Formula  Space group  System  Method  Result
Heusler YAu2In  Fm-3m  (110) surface  BEEF-vdW, on RPBE's structures  adsorption energy of H by BEEF-vdW 0.11 eV; adsorption energy of S by BEEF-vdW -1.92 eV; adsorption energy of H less that of S by BEEF-vdW 2.03 eV
Zr4CN3(01-18) surface  R-3m, #166  -  BEEF-vdW, on RPBE's structures  adsorption energy of H by BEEF-vdW -0.09 eV; adsorption energy of N by BEEF-vdW -0.26 eV; adsorption energy of H less that of N by BEEF-vdW 0.18 eV
HfTi2ZnGa6Al2  P4/mmm  (113) surface, slab: large  BEEF-vdW, on RPBE's structures  adsorption energy of H by BEEF-vdW -0.13 eV; adsorption energy of N by BEEF-vdW -0.64 eV; adsorption energy of H less that of N by BEEF-vdW 0.51 eV
ScTa2C3(131) surface  C2/m, #12  -  BEEF-vdW, on RPBE's structures  adsorption energy of H by BEEF-vdW -0.18 eV
HfZr4N4(001) surface  I4/m, #87  -  BEEF-vdW, on RPBE's structures  adsorption energy of H by BEEF-vdW -0.52 eV; adsorption energy of OH by BEEF-vdW -1.69 eV; adsorption energy of H less that of OH by BEEF-vdW 1.18 eV
TiAl2Ge(112) surface  I4/mmm, #139  slab: large  BEEF-vdW, on RPBE's structures  adsorption energy of H by BEEF-vdW -0.09 eV; adsorption energy of N by BEEF-vdW -0.79 eV; adsorption energy of H less that of N by BEEF-vdW 0.70 eV
TiAl2Si(112) surface  I-4m2, #119  -  BEEF-vdW, on RPBE's structures  adsorption energy of H by BEEF-vdW -0.38 eV; adsorption energy of N by BEEF-vdW -1.29 eV; adsorption energy of H less that of N by BEEF-vdW 0.90 eV
Hf4Ge2N3(0001) surface  P-3m1, #164  slab: large  BEEF-vdW, on RPBE's structures  adsorption energy of H by BEEF-vdW -0.05 eV; adsorption energy of OH by BEEF-vdW -0.07 eV; adsorption energy of H less that of OH by BEEF-vdW 0.02 eV
Mg2Cu(211) surface  I4/mcm, #140  slab: large  BEEF-vdW, on RPBE's structures  adsorption energy of H by BEEF-vdW -0.10 eV
Pd6In2B(111) surface  Fm-3m, #225  slab: large  BEEF-vdW, on RPBE's structures  adsorption energy of H by BEEF-vdW -0.38 eV; adsorption energy of S by BEEF-vdW -0.98 eV; adsorption energy of H less that of S by BEEF-vdW 0.60 eV
SrY2Rh9(0001) surface  R-3m, #166  -  BEEF-vdW, on RPBE's structures  adsorption energy of H by BEEF-vdW -0.61 eV; adsorption energy of CH3 by BEEF-vdW 0.43 eV; adsorption energy of H less that of CH3 by BEEF-vdW -1.04 eV
Zr2TiGe2C2(0001) surface  P-3m1, #164  slab: large  BEEF-vdW, on RPBE's structures  adsorption energy of H by BEEF-vdW -0.26 eV; adsorption energy of OH by BEEF-vdW -0.31 eV; adsorption energy of H less that of OH by BEEF-vdW 0.06 eV
alpha-Pt12Si5(100) surface  -  -  BEEF-vdW, on RPBE's structures  adsorption energy of H by BEEF-vdW -0.14 eV; adsorption energy of CO by BEEF-vdW -1.43 eV; adsorption energy of H less that of CO by BEEF-vdW 1.28 eV
ordered Zr0.75Ti0.25C(31-1) surface  C2/m, #12  -  BEEF-vdW, on RPBE's structures  adsorption energy of H by BEEF-vdW -0.52 eV; adsorption energy of N by BEEF-vdW -0.55 eV; adsorption energy of H less that of N by BEEF-vdW 0.02 eV
Pt6Al3Ge2Si(100) surface  P2_1, #4  -  BEEF-vdW, on RPBE's structures  adsorption energy of H by BEEF-vdW -0.16 eV; adsorption energy of CO by BEEF-vdW -0.65 eV; adsorption energy of H less that of CO by BEEF-vdW 0.48 eV
Ti4CuO2  Cmcm  (130) surface  BEEF-vdW, on RPBE's structures  adsorption energy of H by BEEF-vdW -1.09 eV